Within r2SCAN meta-GGA, cubic aluminium phosphide is found to have an ω_max(Γ) of the simulation cell of 440.2 cm⁻¹. Al3Y2LaO9 (No. 164) was studied in SevenNet-0 (machine-learned potential), where its ω_max(Γ) of the simulation cell equals 813.6 cm⁻¹. Within Tersoff (force field), ordered Si0.375Ge0.625 (No. 215) is found to have an ω_max(Γ) of the simulation cell of 438.7 cm⁻¹ and a mixing enthalpy (reference states: Si and Ge, both in space group Fd-3m) of 7.829 meV atom⁻¹. Within DFT (PBEsol), a 2D sheet of GaAl5Se3S3 is found to have an ω_max(Γ) of the simulation cell of 478.6 cm⁻¹ and a mixing energy relative to isostructural Ga2SeS and Al2SeS sheets of -3.135 meV atom⁻¹. CuAu-ordered GaAs0.5P0.5 was studied in DFT (PBE), where its ω_max(Γ) of the simulation cell equals 331.7 cm⁻¹ and its alloy formation enthalpy from the F-43m parent compounds GaP and GaAs equals 9.404 meV atom⁻¹. CuAgCd (Cmcm) was studied in PET-OMat-S (machine-learned potential), where its ω_max(Γ) of the simulation cell equals 247.4 cm⁻¹. ordered ZnTe0.5S0.5 (No. 115) was studied in PBE+U+D3(BJ), where its ω_max(Γ) of the simulation cell equals 274.8 cm⁻¹ and its alloy formation enthalpy from the F-43m parent compounds ZnTe and ZnS equals 59.60 meV atom⁻¹. Within MACE-MPA-0 (machine-learned potential), Sn2Hf2Ca3SrO12 (No. 81) is found to have an ω_max(Γ) of the simulation cell of 788.7 cm⁻¹.